DFT results

Task: estimate the TASK result for the Ga_As substitutional defect near the Al₂O₃/In₀.₅Ga₀.₅As(001) interface (cation-terminated In₀.₅Ga₀.₅As face) ((2 Ga, 2 In)-coordinated site in In₀.₅Ga₀.₅As, d = 0.7 Å from interface 2, lower cation-terminated (001) face in contact with Al₂O₃) (remark: one site in one model; shallow levels aren't counted; includes a wider rearrangement of the stack; the defect moves or rebonds away from this site; its depth differs with its charge).
Answer: thermodynamically stable charge state for EF at the In₀.₅Ga₀.₅As valence band maximum 2 e and charge state with the lowest formation energy for EF at the CBM of In₀.₅Ga₀.₅As -2 e

Task: estimate the HISS result for As_Ga near the pseudomorphic In₀.₅Ga₀.₅As/InP(001) heterointerface (5.2 Å into the In₀.₅Ga₀.₅As from interface 1, site bonded to 4 As) (remark: one site in one model; shallow levels aren't counted).
Answer: thermodynamically stable charge state for EF at the In₀.₅Ga₀.₅As valence band maximum 2 e and charge state with the lowest formation energy for EF at the CBM of In₀.₅Ga₀.₅As 0.00 e